Si• dangling bond, back-bonded to C, C and O, near the SiO2/3C-SiC(001) interface, 0.8 Å into the 3C-SiC from interface 1, total charge 0, reaction: Si• + H2 → Si-H + H by hybrid DFT (HSE06) (remark: one path at one site in one model; may include a change elsewhere in the stack; the products have a lower arrangement; this method missed its lab check) → final-state energy relative to the isolated neutral dangling bond and gas-phase H2 1.50 eV